Calculated properties

With ωB97X-D3(BJ), we obtain for a reaction intermediate of InH2Cl + BH3 → InH3 + BH2Cl (ligand exchange, gas phase) (singlet, with both the reactant and the product bonds) a r_In–Cl (bond cleaved in the reaction) of 2.49 Å, an In-Cl MBO (bond broken on reaction) of 0.48, a r_B–H (bond cleaved in the reaction) of 1.28 Å, a B-H MBO (bond broken on reaction) of 0.66, an In–H distance (bond formed in the reaction) of 1.97 Å and a Mayer bond order of the new In–H bond made by the reaction of 0.30.

Calculations on the vapor-phase conversion of InHCl2 and AlH3 into InH2Cl and AlH2Cl by exchange of ligands with ωB97X-D3(BJ) yield an internuclear separation of the reacting In–Cl bond in the first reactant of 2.30 Å, a MBO(In–Cl) for the reacting bond in the first reactant of 1.02, a Hirshfeld stockholder charge of the first reactant's indium atom of 0.62 e, a bond distance d(Al–H) (reactant 2, reacting bond) of 1.59 Å, a MBO(Al–H) for the reacting bond in the second reactant of 0.95 and a Hirshfeld charge of the aluminum atom in the second reactant of 0.49 e.